Computed values

| Compound | Symmetry | Functional | Result |
|---|---|---|---|
| CuSe₄S₂Br₂ | P1̄ | r²SCAN+rVV10 shifted to the HSE06 gap | calculated offset of the absorption onset above the band gap 0.07 eV; direct-transition absorption onset at α = 10 × 10⁴ cm⁻¹ 1.45 eV; direct absorption coefficient at 589 nm 6.7 per μm; η_max of an ideal 0.5 μm thick solar cell (direct transitions only) 30.8 % |
| FeC₄O₄Br₂ | C2 | r²SCAN+U+rVV10 | E_f -0.59 eV per atom |